- Zr12TiIn3 intermetallic (#123): r²SCAN mean Bader basin volume (Zr) 21.0 Å³, mean Bader basin volume (Ti) 17.8 Å³, mean Bader basin volume (In) 28.8 Å³
- thallium iron gold chloride (TlFe2AuCl8) (#2): r2SCAN+U+rVV10 mean Bader basin volume (Tl) 32.3 Å³, mean Bader basin volume (Fe) 11.1 Å³, mean Bader basin volume (Au) 28.4 Å³, mean Bader basin volume (Cl) 29.9 Å³
- VRhPt2 intermetallic (#123): r²SCAN states at the Fermi level 0.97 per eV per atom
- PdPtGa intermetallic (#62): r²SCAN unscreened plasma energy of free electrons 4.65 eV, least unscreened plasma energy over polarisations 3.82 eV, plasmonic quality −ε1/ε2 at 633 nm 0.39, sunlight absorbed by an opaque piece 38 %, daylight through a 10 nm film 25 %, width of hyperbolic range 0.00 eV
- potassium iron chloride (KFeCl4) (#52): r2SCAN+U+rVV10 shifted to the HSE06 gap refractive index at 589 nm (along a) 1.81, refractive index at 589 nm (along b) 1.78, refractive index at 589 nm (along c) 1.78
- calcium zinc germanide (CaZnGe) (#187): r²SCAN mean interband ε2 from 800 to 2500 nm 13
- C16H18ClNO (P-1): r2SCAN+rVV10 mean Bader charge (C) 0.14 e, mean Bader charge (H) 0.03 e, mean Bader charge (O) -1.20 e, mean Bader charge (N) -1.32 e, mean Bader charge (Cl) -0.28 e
- Na2GaVF8 (Cmmm): r2SCAN+U volume 13 Å³/atom